DFT results

## uranium niobium antimonide (U3NbSb5) (P63/mcm)
r2SCAN+rVV10 results
electronic DOS at the Fermi energy: 0.60 per eV per atom

## CuRhLa2As2O2 (P-4m2)
DFT (r2SCAN) results
remark: metallic, and in good metals electrons carry most of the heat
B/G ratio: 2.30
longitudinal wave velocity: 4.51 km/s
v_t: 2.36 km/s
mean acoustic wave velocity: 2.64 km/s
T_D: 299 K
minimum phonon thermal conductivity: 0.74 W/m·K

## nickel vanadium selenide (Ni2VSe4) (C2/m)
DFT (r2SCAN) results
avg. Bader charge (Ni): 0.58 e
avg. Bader charge (V): 1.37 e
avg. Bader charge (Se): -0.63 e

## intermetallic GdPd2Ga (Pnma)
DFT (r2SCAN) results
(ρλ)_max (worst transport axis): 23.1 ×10⁻¹⁶ Ω m²
transport spin polarisation: -14 %

## La4SiN2 (Cmcm)
DFT (r2SCAN) results
remark: metallic, and in good metals electrons carry most of the heat
B/G ratio: 2.10
longitudinal wave velocity: 4.47 km/s
v_t: 2.41 km/s
mean acoustic wave velocity: 2.69 km/s
T_D: 282 K
minimum phonon thermal conductivity: 0.64 W/m·K

## sodium strontium lanthanum fluoride (Na2SrLaF8) (I-4m2)
DFT (r2SCAN) results
avg. Bader charge (Na): 0.92 e
avg. Bader charge (Sr): 1.72 e
avg. Bader charge (La): 2.36 e
avg. Bader charge (F): -0.74 e

## manganese titanium selenide (MnTiSe4) (P2/m)
r2SCAN+rVV10 results
V/N: 21.6 Å³ per atom

## K3HPo (Pm-3m)
r2SCAN+rVV10 results
calculated minimum direct band gap with spin-orbit coupling: 2.54 eV